DFT-HSE06 gives a complex of the phosphorus vacancy and a hydrogen interstitial in zinc-blende gallium phosphide (charge +1, spin 1/2, about Cs symmetry, nucleus: P with 4 Ga at 2.35 to 2.38 Å, 2.37 Å from the atom with the most spin, mean of 2 alike) (remark: this charge is never the stable one; the isotropic part lacks core polarization) a ³¹P isotropic hyperfine interaction a_iso of 46.6 MHz and a ³¹P dipolar HFC A_dip (A∥ = A_iso + 2A_dip) of 7.47 MHz.